Computed values

1. monoclinic CaFeO2Br [C2/m]: r²SCAN+U conduction-band density-of-states effective mass 16 m_0, CB effective density of states at room temperature 1.6e+21 cm^-3, energy difference from the first conduction band to the next with the same spin 0.01 eV, effective mass of holes 35 m_0, mh* (DOS) 16 m_0, effective valence band density of states (300 K) 1.6e+21 cm^-3
2. TmRuSi [Pnma]: DFT-r2SCAN (remark: metallic, and in good metals electrons carry most of the heat) K/μ 2.45, vl 4.89 km/s, speed of sound (transverse waves) 2.51 km/s, average sound velocity 2.81 km/s, Debye characteristic temperature 324 K, minimal lattice thermal conductivity (k_min) 0.83 W/m·K